We ran r²SCAN on rhombohedral K₃(B₁₂H₁₂)Br in No. 166 and found that its band centre from the valence band top (filled shells, Br 4p) is -0.23 eV.
We ran r2SCAN+rVV10 on Ga2Te3 in C2/m and found that its band centre from the valence band top (filled shells, Te 5p) is -2.64 eV.
When monoclinic K₃NaZr₂Te₆ in No. 12 is calculated with r2SCAN+rVV10, the band centre from the valence band top (filled shells, Te 5p) is -1.90 eV.
We ran r2SCAN+rVV10 on orthorhombic BaCeAgSeS₂ in No. 63 and found that its band centre from the valence band top (filled shells, Ce 4f) is -0.28 eV, its electrons per atom (filled shells, Se 4p) is 4.9, its band centre from the valence band top (filled shells, Se 4p) is -3.41 eV, its electrons per atom (filled shells, S 3p) is 4.9 and its band centre from the valence band top (filled shells, S 3p) is -3.07 eV.
We ran r2SCAN+rVV10 on monoclinic Rb₃SbCl₆ in No. 14 and found that its band centre from the valence band top (filled shells, Cl 3p) is -2.07 eV.
When monoclinic CsAcHgS₃ in No. 11 is calculated with r2SCAN+rVV10, the band centre from the valence band top (filled shells, Ac 5f) is -1.95 eV, the electrons per atom (filled shells, S 3p) is 4.9 and the band centre from the valence band top (filled shells, S 3p) is -1.12 eV.
When trigonal Ac₂H₂TeSe in No. 164 is calculated with r²SCAN, the band centre from the valence band top (filled shells, Te 5s) is -9.37 eV, the electrons per atom (filled shells, Te 5p) is 4.4, the band centre from the valence band top (filled shells, Te 5p) is -0.95 eV, the electrons per atom (filled shells, Se 4p) is 4.5 and the band centre from the valence band top (filled shells, Se 4p) is -1.59 eV.
We ran r2SCAN+rVV10 on monoclinic K₂MnHf₂Se₆ in No. 12 and found that its band centre from the valence band top (filled shells, Se 4p) is -2.50 eV.
We ran r2SCAN+rVV10 on trigonal CsNaPbCl₆ in No. 149 and found that its band centre from the valence band top (filled shells, Cl 3p) is -0.79 eV.
We ran r2SCAN+rVV10 on monoclinic Sb₃SCl₇ in No. 8 and found that its band centre from the valence band top (filled shells, Cl 3p) is -2.32 eV.
When monoclinic K₃AcSb₂Se₆ in No. 12 is calculated with r2SCAN+rVV10, the band centre from the valence band top (filled shells, Sb 5s) is -7.67 eV, the electrons per atom (filled shells, Sb 5p) is 2.3, the electrons per atom (filled shells, Se 4p) is 4.8 and the band centre from the valence band top (filled shells, Se 4p) is -1.76 eV.
When monoclinic AgIn₅Se₈ in No. 5 is calculated with r2SCAN+rVV10, the band centre from the valence band top (filled shells, Se 4p) is -2.70 eV.
We ran r2SCAN+U+rVV10 on trigonal TlCaMnBr₆ in No. 147 and found that its band centre from the valence band top (filled shells, Br 4p) is -1.93 eV.
We ran r2SCAN+rVV10 on monoclinic InICl₂ in No. 12 and found that its band centre from the valence band top (filled shells, Cl 3p) is -2.23 eV.
When monoclinic Na₃Tb₂ScTe₆ in No. 12 is calculated with r2SCAN+rVV10, the band centre from the valence band top (filled shells, Te 5p) is -1.98 eV.
We ran r2SCAN+rVV10 on orthorhombic FrZnCmSe₃ in No. 63 and found that its band centre from the valence band top (filled shells, Se 4p) is -1.72 eV.
We ran r2SCAN+U on Cs2USeBr5 in I4mm and found that its band centre from the valence band top (filled shells, Se 4p) is -0.41 eV, its electrons per atom (filled shells, Br 4p) is 5.3 and its band centre from the valence band top (filled shells, Br 4p) is -2.15 eV.
When monoclinic PdPaS₃ in No. 14 is calculated with r²SCAN, the band centre from the valence band top (filled shells, S 3p) is -3.70 eV.
When orthorhombic Ag₈GeS₆ in No. 33 is calculated with r²SCAN, the band centre from the valence band top (filled shells, S 3p) is -3.13 eV.
We ran r2SCAN+rVV10 on monoclinic Rb₂PuTe₃ in No. 12 and found that its band centre from the valence band top (filled shells, Te 5s) is -9.57 eV, its electrons per atom (filled shells, Te 5p) is 4.6 and its band centre from the valence band top (filled shells, Te 5p) is -1.12 eV.
When orthorhombic SrLaCuTe₃ in No. 62 is calculated with r2SCAN+rVV10, the band centre from the valence band top (filled shells, Te 5s) is -10.65 eV, the electrons per atom (filled shells, Te 5p) is 4.9 and the band centre from the valence band top (filled shells, Te 5p) is -2.26 eV.
We ran r2SCAN+rVV10 on orthorhombic PuSeI in No. 59 and found that its band centre from the valence band top (filled shells, I 5p) is -2.32 eV.
When monoclinic K₃Lu₂As₃ in No. 11 is calculated with r2SCAN+rVV10, the band centre from the valence band top (filled shells, As 4s) is -9.54 eV, the electrons per atom (filled shells, As 4p) is 4.3 and the band centre from the valence band top (filled shells, As 4p) is -1.38 eV.
When orthorhombic CsGdZnSe₃ in No. 63 is calculated with r2SCAN+rVV10, the band centre from the valence band top (filled shells, Zn 3d) is -6.36 eV, the electrons per atom (filled shells, Se 4p) is 4.9 and the band centre from the valence band top (filled shells, Se 4p) is -1.68 eV.
When Cd2GeS4 in I-42m is calculated with r2SCAN+rVV10, the band centre from the valence band top (filled shells, S 3p) is -1.95 eV.
We ran r2SCAN+rVV10 on Cs2Bi2ZnS5 in Pnma and found that its band centre from the valence band top (filled shells, Zn 3d) is -6.05 eV, its electrons per atom (filled shells, S 3p) is 4.9 and its band centre from the valence band top (filled shells, S 3p) is -1.87 eV.
When tetragonal ZnSnP₂ in No. 115 is calculated with r²SCAN, the band centre from the valence band top (filled shells, P 3p) is -2.93 eV.
When cubic CsSnCl₃ in No. 221 is calculated with r2SCAN+rVV10, the band centre from the valence band top (filled shells, Cl 3p) is -4.54 eV.
We ran r2SCAN+rVV10 on LuAgTe2 in P-421m and found that its band centre from the valence band top (filled shells, Te 5s) is -11.29 eV, its electrons per atom (filled shells, Te 5p) is 4.6 and its band centre from the valence band top (filled shells, Te 5p) is -2.81 eV.
We ran r2SCAN+rVV10 on trigonal Gd₂SiBr₂ in No. 164 and found that its band centre from the valence band top (filled shells, Br 4p) is -4.23 eV.
We ran r2SCAN+rVV10 on orthorhombic RbLaHgSe₃ in No. 63 and found that its band centre from the valence band top (filled shells, Hg 5d) is -6.47 eV, its electrons per atom (filled shells, Se 4p) is 4.8 and its band centre from the valence band top (filled shells, Se 4p) is -1.39 eV.
We ran r2SCAN+rVV10 on RbNa3Pa4S12 in Im-3 and found that its band centre from the valence band top (filled shells, S 3p) is -1.47 eV.